LAK ΔSCF on r²SCAN geometries run on amorphous InGaZnO4 of low density (5.24 g/cm³), metal with a share of the trapped electrons at interstitial H (charge -1; with two electrons trapped on metals) (remark: not checked against measurements; a learned potential made the glass; some sites may ionize in a larger cell; most sites include a lasting rearrangement of the glass; most sites are probably less stable than at charge +1) finished: site-to-site variation (1σ) in the Zn 2p core-level shift across the 4 sites where the atom in question is Zn = 0.36 eV
transition-state theory on r²SCAN+rVV10 run on α-cristobalite SiO₂(101) surface with a single-silanol density of 4.9 nm⁻², reaction O-SiH2(NEt2)* + N2O → O-SiH(NEt2)(OH)* + N2 (oxidant's insertion; following O-H* + SiH2(NEt2)2 → O-SiH2(NEt2)* + HNEt2; the grafted Si is bonded to one O of the surface), in-plane supercell area 1.63 nm² (remark: not checked against measurements) finished: base-10 logarithm of the rate constant (s⁻¹) at 300 °C, with the adsorbed state as the initial state = -5.0, base-10 logarithm of the rate constant (s⁻¹) at 400 °C, with the adsorbed state as the initial state = -2.5